Simulation summary

Task: estimate the DFT (r2SCAN) result for an ordered alloy with Sb substituting for 1 of 8 As atoms in GaAs in F$\bar{4}$3m, cubic (neutral Ga$_8$As$_7$Sb supercell, space group F$\bar{4}$3m, uniaxial tension along [111], all other stress components relaxed).
Answer: lateral strain ε$_{lat}$ normal to the plane containing the load axis and [1$\bar{1}$0] at 1% longitudinal tensile strain -0.2 %, lateral strain ε$_{lat}$ normal to the plane containing the load axis and [1$\bar{1}$0] at 2.5% longitudinal tensile strain -0.4 %, lateral strain ε$_{lat}$ normal to the plane containing the load axis and [1$\bar{1}$0] at 5% longitudinal tensile strain -0.7 %, lateral strain ε$_{lat}$ normal to the plane containing the load axis and [1$\bar{1}$0] at 7.5% longitudinal tensile strain -1.0 %, lateral strain ε$_{lat}$ normal to the plane containing the load axis and [1$\bar{1}$0] at 10% longitudinal tensile strain -1.2 % and lateral strain ε$_{lat}$ normal to the plane containing the load axis and [1$\bar{1}$0] at 12.5% longitudinal tensile strain -1.3 %

Task: estimate the DFT (r2SCAN) result for InN in P6$_3$mc, hexagonal (wurtzite phase, under uniaxial tensile stress in the [2$\bar{1}$$\bar{1}$0] direction).
Answer: transverse strain ε_[0001] under an applied tensile strain of 15% -4.4 %, transverse strain ε_[0001] under an applied tensile strain of 17.5% -5.4 %, transverse strain ε_[0001] under an applied tensile strain of 18.7% -6.1 % and transverse strain ε_[0001] under an applied tensile strain of 20% -7.0 %